Simulation summary

* HfRh2Cu [P4/mmm]: PBEsol ρ0λ averaged over transport directions 10.62 10⁻¹⁶ Ω m², resistivity–mean free path product in the basal plane 8.742 10⁻¹⁶ Ω m², (ρλ)_c 18.59 10⁻¹⁶ Ω m², ν_VRH 0.308, isotropic aggregate VP 5.137 km/s, isotropic aggregate VS 2.708 km/s